Computed values

[LAK on r2SCAN geometries] Zn2SnO4 (P4122) with Ta on 6.25% of the Sn sites (7.7×10²⁰ cm⁻³), periodic array of neutral dopants, at the undoped r2SCAN lattice, no spin-orbit coupling (remark: not checked against measurements): theoretical forbidden energy gap of the dopant-free host = 2.267 eV
[r²SCAN] B2 Zr1 in P6/mmm, point defect Hf_{Zr}, rich limits from the elemental reference phases or the onset of spontaneous vacancy formation, neglecting secondary compound phases (remark: not checked against measurements; may not be converged with the cell's size): Hf impurity formation energy in the Zr-rich limit, referenced to bulk Hf = 0.00 eV, Hf impurity formation energy in the B-rich limit, referenced to bulk Hf = -3.20 eV
[optB86b-vdW on r2SCAN geometries] N1 Ta1 in P-62m, Cu diffusing by the vacancy mechanism, substitutional on the Ta site, paired with V_Ta (remark: not checked against measurements; may not be converged with the cell's size): solute–vacancy binding enthalpy at 0 K (positive when the pair is bound) = -0.29 eV
[optB88-vdW//rev-vdW-DF2] loss of one H atom from adsorbed CH3CH(CH3)OH to the Ru(0001) surface, leaving CH3CH(CH2)OH* and H*, at a chlorine precoverage of 5.9 atoms per nm², supercell area of 1.02 nm² (remark: the same calculation in rev-vdW-DF2 missed its lab check on clean surfaces' barriers): barrier height from the adsorbed reactant to the transition state = 0.86 eV, transition-state energy relative to that on the clean surface, both referenced to the gas phase = -0.04 eV
[PBEsol on r2SCAN geometries] Mo3Al in Pm-3n, K on Al's site, rich limits set by the pure elements or spontaneous vacancies, ignoring other compounds (remark: not checked against measurements): K impurity formation energy in the Mo-rich limit, referenced to bulk K = 7.29 eV, K impurity formation energy in the Al-rich limit, referenced to bulk K = 8.25 eV
[harmonic transition-state theory on optB88-vdW//rev-vdW-DF2] Mo((CH3)3CN)2(N(CH3)2)2* dissociating to Mo((CH3)3CN)2(N(CH3)2)* + N(CH3)2* on Mo(110) with θ(Al) = 14.3 nm⁻², supercell area of 1.75 nm² (remark: the same calculation in rev-vdW-DF2 missed its lab check on clean surfaces' barriers; may be too fast, as any rise to the separated fragments isn't counted): lg(k_fwd/s⁻¹) at 200 °C = 10.7, lg(k_fwd/s⁻¹) at 300 °C = 11.1, lg(k_fwd/s⁻¹) at 400 °C = 11.3, log₁₀ of the surface reaction probability per collision from the gas phase at 300 °C = 0.0
[rev-vdW-DF2] RuCl4* on CsCl-structured RuSi(110), Ru/Si-terminated, precovered with 4.1 I nm⁻², supercell area of 0.97 nm² (remark: the layer rearranges into a higher form than its reference, and a lower one may exist; an adsorbed state may be short-lived): net atoms-in-molecules (AIM) charge of the adsorbate = -1.22 e, work-function difference between the surface with and without the adsorbate = 0.91 eV, highest harmonic wavenumber of the adsorbate = 325 cm⁻¹
[HSE06 on r2SCAN geometries] amorphous ternary oxide containing gallium and zinc in a mole ratio of 1 to 5, Zn atom (bonded to 5 O at 1.94 to 2.32 Å), no defects, quench #3 (remark: such values missed their lab check; a learned potential made the glass): ⁶⁷Zn NMR quadrupolar coupling parameter C_Q = -20.9 MHz
[r2SCAN + one-dimensional multiphonon theory with HSE06 coupling] zinc-blende InP in F-43m, Pt on In's site, net spin 3 μB at charge 0 and 2 μB at charge -1 (remark: the spin is unsure; from an extrapolated curve; other routes probably dominate; such values missed their lab check badly, and real capture can be far faster): direct multiphonon hole capture cross-section at 300 K, charge state -1 = 3.3e-18 cm²
[ωB97X-D3(BJ)] gas-phase proton-transfer reaction Ta(NH2)I4 + NH3 → Ta(NH2)2I3 + HI: Ta–I bond distance (reacting bond, first reactant) = 2.67 angstrom, first-reactant Mayer bond order for the Ta–I bond that undergoes reaction = 1.12, Hirshfeld stockholder charge of the first reactant's tantalum atom = 0.44 e, H–N bond length (reacting bond, second reactant) = 1.01 angstrom, MBO of the reacting H–N bond in reactant 2 = 1.00
[ωB97M-V//ωB97X-D3(BJ)] gaseous SeCl(NEt2), name: chloro(diethylamido)selenium: Cl 3p character of the added electron's orbital in the dissociated anion = 96 %, rms radius of the added electron's orbital after fragmentation of the anion = 1.4 angstrom
[HSE06] wurtzite AlN, point defect P_{N}, spin-polarized, total moment 0 μB at charge state +4 and 1 μB at charge state +3 (remark: it has rearranged away from the named sites; the same atoms are lower as another defect; an unsure charge correction): mass-weighted atomic displacement between the relaxed +4 and +3 charge states = 5.11 amu^½ Å, maximum displacement of any atom between the q = +4 and q = +3 geometries = 0.73 angstrom
[binary-encounter-Bethe (BEB) theory on G0W0 levels//ωB97X-D3(BJ)] gaseous Ge(dmae)2, name: bis(2-dimethylaminoethoxo)germanium (remark: this method missed its lab check): total electron-impact ionization cross section at the peak = 36.6 Å²
[rev-vdW-DF2] SiH3CH3* → CH3* + SiH3* on Cl-precovered (6.9 nm⁻²) Ni/Si-terminated NiSi(111), supercell area of 1.16 nm² (remark: this method missed its lab check on clean surfaces' barriers; the layer rearranges into a higher form than its reference, and a lower one may exist; the barrier may be too high, as the path starts above the reactants' lowest state; the saddle has no imaginary mode on a rigid slab): reverse barrier height, Eb,rev, from products at infinite separation on the surface = 2.03 eV
[harmonic transition-state theory on rev-vdW-DF2] the reaction CH3N(CH3)CH2CH2N* → CH3N(CH2)CH2CH2N* + H* on Al-terminated Ni2Al3(10-11) (remark: this method missed its lab check on barriers): lg(k_fwd/s⁻¹) at 200 °C = 0.3, lg(k_fwd/s⁻¹) at 300 °C = 2.5, lg(k_fwd/s⁻¹) at 400 °C = 4.1, base-10 logarithm of the per-site reverse rate constant in s⁻¹ at 300 °C and unit coverages = -3.9
[r2SCAN+rVV10] isolated Cd atom on substrate-free 1T-TiS2 single layer with a cross-layer S vacancy pair on nearest-neighbour top and bottom sites, at the relaxed adatom position: electrons lost by Cd according to Bader charge analysis = 0.23 e, shortest Cd-Ti distance = 3.01 angstrom
[RPBE at r2SCAN's lattice] monoclinic Ga2O3, point defect Li_{i}, Cs-symmetric defect, net charge +1: minimum Li-O bond distance at the defect site = 1.734 angstrom
[r²SCAN] amorphous In-Ga-Zn oxide (In:Ga:Zn = 5:1:3), O atom (bonded to 2 In and 2 Zn; 3.97 Å from the defect) at an O vacancy (charge +2; the missing O was bonded to 3 In and 1 Zn; nearest metals Zn at 2.1 Å, In at 2.5 Å, In at 2.6 Å, In at 2.8 Å and Zn at 3.1 Å) (remark: not checked against measurements; a learned potential made the glass; includes a lasting rearrangement of the glass; without the cell's charged background, about 0.2 eV higher per unit of positive charge; with the core hole its sign may differ): O 1s binding energy shift in the initial-state approximation, relative to the O mean in the pristine film = 0.11 eV, initial-state O 1s core-level binding energy shift relative to the same atom in the defect-free structure = 0.04 eV
[harmonic transition-state theory on optB88-vdW//rev-vdW-DF2] elementary step Co(CH2CCH2)(CO)* + * → Co(CO)* + CH2CCH2* on Co(0001) (remark: the same calculation in rev-vdW-DF2 missed its lab check on barriers; the saddle has no imaginary mode on a rigid slab): lg(k_fwd/s⁻¹) at 200 °C = 6.7, lg(k_fwd/s⁻¹) at 300 °C = 7.9, lg(k_fwd/s⁻¹) at 400 °C = 8.7
[ωB97M-V//ωB97X-D3(BJ)] reactant complex of the gas-phase abstraction Rh(EtCp)(cod) + CH3 → Rh(cyclo[C(CH2CH2)CHCHCHCH])(cod) + CH4, doublet; cod: 1,5-cyclooctadiene (remark: not checked against measurements): ΔH_298 with respect to the isolated reactants = -3.3 kJ/mol
[r2SCAN+rVV10] β-Si3N4(0001) surface terminated with 6.0 NH2 and 6.0 NH per nm², band of the scissor of NH2 bonded to Hf (mixed with the scissor of NH2 bonded to Hf and Si; 2 modes per cell) at the reacting site after the step N-HfCl(NH2)2* + NH3 → N-Hf(NH2)3* + HCl (earlier: HfCl4 binds at N-H and loses Cl as HCl, then NH3 replaces the grafted group's Cl with NH2, releasing HCl (twice)), 1.5 nm² surface cell (remark: the product may have lower forms): fraction of the band's vibrational character from the assigned motion = 72 %
[DD-PBE0] Cl on O's site in amorphous In-Zn oxide (In:Zn = 1:2), mean over sites (remark: a learned potential made the glass; not checked against measurements; the sites that gave a value needn't be typical; some of the neutral vacancies are shallow in r2SCAN, and may ionise in a larger cell): Fermi level, counted upwards from the conduction band minimum, at which the ion takes two electrons and parts into a neutral O vacancy and a distant ion (charge +1) = 0.24 eV
[HSE06] Ge vacancy near the interface of pseudomorphic Si on Si0.75Ge0.25(001), Si0.75Ge0.25 side of interface 1, depth 2.1 Å, 4 Si first neighbours (remark: one site in one model; a nearby site is lower; a lower state of another sort isn't counted; this method missed its lab check): trap energy ET − Ev in Si0.75Ge0.25 band-edge reference, vertical transition 0 → -1 = 0.66 eV, reorganization energy in the final charge state, q = 0 → -1 = 0.19 eV, trap energy ET − Ev in Si0.75Ge0.25 band-edge reference, vertical transition -1 → 0 = 0.36 eV, reorganization energy in the final charge state, q = -1 → 0 = 0.11 eV, ΔQ between the relaxed geometries of charge states 0 and -1 = 3.3 amu^½ Å
[rev-vdW-DF2] bare α-Al2O3(1-102) slab, ordered monolayer of the alcohol C10H5F17O (R-OH → RO* + H*, R = 1H,1H,2H,2H-perfluorodecyl, H* on a surface anion), coverage 2.74 molecules nm⁻², 2 per surface cell (remark: this kind of calculation missed its lab check; such changes were mostly too negative): work function shift ΔΦ on coating (vacuum-level step, excluding band bending) = 0.29 eV
[optB88-vdW on rev-vdW-DF2 geometries] pristine Rh(111), ordered monolayer of the phosphonic acid C4H11O3P (R-PO(OH)2 → RPO3* + H2, R = butyl), coverage 4.02 molecules nm⁻², 1 per surface cell (remark: this kind of calculation missed its lab check; such changes were mostly too negative; noisy by about 0.05 eV): ΔWF upon coating = -0.98 eV
[r2SCAN+rVV10] amorphous InGaZnO4 with a surface OH density of 6.9 nm⁻², band of the bend of OH bonded to Ga (one mode per cell) at the reacting site after the step O-SiH2(NEt2)* + H2O → O-SiH2(OH)* + HNEt2 (earlier: SiH2(NEt2)2 binds at O-H and loses NEt2 as HNEt2), 1.2 nm² surface cell (remark: such values missed their lab check in r2SCAN+rVV10; one small patch, and a learned potential made the glass; the product may have lower forms): harmonic frequency ω = 837 cm⁻¹
[RPBE//r2SCAN+rVV10] hydroxylated wurtzite ZnO(0001), with 5.6 bridging OH per nm², reaction OH* + tBuOH → OtBu* + H2O (surface group's replacement), 1.08 nm² cell (remark: not checked against measurements; no saddle was found; the barrier from the intact adsorbed state is unknown; the polar slab has an unscreened field; the product isn't quite the equation's): overall reaction barrier, maximum energy rise from any state to a subsequent state, including product desorption = 0.71 eV
[HSE06 (relaxed in HSE06)] substitutional F on the O site in amorphous In-Ga-O (In:Ga = 1:5), in place of an O atom that had three Ga nearest neighbors at 1.85, 1.85 and 1.89 Å (remark: a learned potential made the glass; not checked against measurements; one site in one model; includes a lasting rearrangement of the glass): Fermi level, counted upwards from the conduction band minimum, at which the ion takes two electrons and parts into a neutral O vacancy and a distant ion (charge +1) = 0.21 eV
[PBEsol on r2SCAN+rVV10 geometries] a free-standing (100) film of 6 cation layers cut from polar orthorhombic (Pca21) ZrO2, polar axis c, 1×2 cell, bare, doped with 1 Ce for Zr per 51 Å² cell, dopants in the outermost cation layer (remark: not checked against measurements): Ce incorporation energy per Ce (fluorite CeO2 in, monoclinic ZrO2 out) = -0.280 eV per Ce, E_vac offset change vs. undoped film (dopant-side face − far face) = -0.20 eV
[r2SCAN molecular dynamics] clean Si(100) surface with the p(2×2) buckled-dimer reconstruction, one impact of a neutral 50 eV Kr atom, arriving at 90° to the surface plane, directed at a point 0.1 Å from the highest silicon atom, line of approach 0.10 Å from top Si and 1.82 Å from Si 1.4 Å down from the top, target at 0 K, depths beneath the host's outermost atom, negative toward the vacuum (remark: one trajectory, not a mean): potential energy change at 36.1 fs = 6.02 eV, potential energy change at 49.1 fs = 16.85 eV, potential energy change at 118.4 fs = 30.46 eV, potential energy change at 241.8 fs = 25.28 eV, potential energy change at 367.8 fs = 22.12 eV, potential energy change at 535.8 fs = 19.46 eV
[HSE06] alpha-GaN, Mn_{Ga}-O_{N} associate, charge +1, spin 2, about Cs symmetry, nucleus: Ga with 4 N at 1.93 to 1.95 Å, 3.23 Å from the atom with the most spin, mean of 2 alike: ⁶⁹Ga quadrupolar coupling constant CQ = -3.79 MHz, ηQ = 0.36, spin-up minus spin-down electron count in the atom's Voronoi cell = 0.012 electrons, spin-up minus spin-down s occupation in the atom's PAW sphere = 0.003 electrons, atomic p spin population ρp (PAW sphere) = 0.006 electrons, d-orbital spin population in the atom's PAW sphere = 0.003 electrons
[RPBE//rev-vdW-DF2] Al–F bond cleavage in surface-bound Al(CH3CH(CH2)CH3)3F, giving adsorbed Al(CH3CH(CH2)CH3)3 and adsorbed F, on Al-terminated D023 ZrAl3(110) (remark: only an estimate, as no saddle converged; a reactant or product has no intact minimum): barrier height from the adsorbed reactant to the transition state = 0.76 eV